DFT results

With r²SCAN, we obtain for Cr2K3S6Sc in C2/m a density-of-states mass of conduction electrons of 3.6 mₑ, an effective DOS Nc (T = 300 K) of 1.7e+20 per cm³, a spacing of the two lowest conduction bands in the spin channel of the CBM of 0.03 eV, a separation between the spin-up and spin-down conduction band minima of 0.15 eV, a hole effective mass of 4.0 mₑ and a hole density-of-states effective mass of 5.3 mₑ.
With r²SCAN+rVV10, we obtain for Rb3Cd2Cl4F3 in Imm2 a density-of-states mass of conduction electrons of 0.47 mₑ, an effective DOS Nc (T = 300 K) of 8.1e+18 per cm³, a spacing of the two lowest CBs of 1.06 eV, a hole effective mass of 1.7 mₑ, a hole density-of-states effective mass of 4.0 mₑ and an effective DOS Nv (T = 300 K) of 2e+20 per cm³.